r2SCAN+rVV10 predicts that a short-circuited Pt(111)/wurtzite Al0.67Sc0.33N(0001)/Pt(111) capacitor (6 cation planes thick, ordered alloy with zigzag chains of the rarer cation, fcc Pt strained to fit the film, abrupt single-domain model, at the interface that the polarization points toward) (remark: not checked against measurements) has an interfacial Al–Pt contact density (Al in the film, Pt in the electrode) of 7.2 per nm², a closest Al(film)···Pt(electrode) contact of 2.54 angstrom, a ⟨d⟩ of Al(film)–Pt(electrode) contacts of 2.54 angstrom, an interfacial Sc–Pt contact density (Sc in the film, Pt in the electrode) of 14.5 per nm², a closest Sc(film)···Pt(electrode) contact of 2.70 angstrom and a ⟨d⟩ of Sc(film)–Pt(electrode) contacts of 3.13 angstrom.